formula  space group  method  remark  result
LaCo2Ga2  #129  r²SCAN  -  nearest neighbours (Co–Ga) 2.40 Å; nearest neighbours (La–Co) 3.20 Å
Ca6Ag2Zn  #69  r²SCAN  metallic, and in good metals electrons carry most of the heat  bulk over shear modulus 1.88; longitudinal sound speed 3.87 km/s; transverse sound speed 2.16 km/s; mean sound speed 2.40 km/s; Debye temperature 228 K; minimum lattice thermal conductivity 0.46 W/(m K)